DFT results

[r2SCAN] hexagonal Ba3 O12 Sc2 Te2 [P-6m2]: D_calc = 5.35 g/cm^3, cohesion energy = 5.26 eV per atom
[PBEsol] triclinic Ag1 As1 S2 [P-1]: D_calc = 4.74 g/cm^3, energy above the convex hull of competing phases = 31 meV per atom [measured: Ag1 As1 S2 (smithite, C2/c): density = 4.926 g/cm³ (calculated from measured cell, X-ray)]